DFT results

According to hybrid DFT (HSE06), zircon-type lutetium orthovanadate (I4_1/amd) has a unit cell dimension a of 7.053 Å, a unit-cell edge length c of 6.224 Å, a density ρ of 6.219 g/cm3, a mean nearest-neighbour distance of 1.793 Å, a d_min(O–first shell) of 1.698 Å and a longest O bond length in the first coordination shell of 1.698 Å. Measurements on LuVO4 (I41/amd) find a = 7, c = 6.21 Å (ZrSiO4 type) and a density of 6.23 g/cm³ (zircon type).